Computed values

Crystal	Space group	Functional	Result
Mo$_2$BiRbO$_8$	P2$_1$/c	r²SCAN shifted to the HSE06 gap+SOC	RI at 589 nm (along b) 2.18; refractive index at 589 nm for light polarized at 7° to a 2.25; refractive index n for 589 nm light polarised almost normal to the a–b plane 2.27
TbTeI	Pmmn	r²SCAN+rVV10 shifted to the HSE06 gap	a-axis refractive index at 589 nm 2.76; RI at 589 nm (along b) 3.00; c-axis refractive index at 589 nm 2.56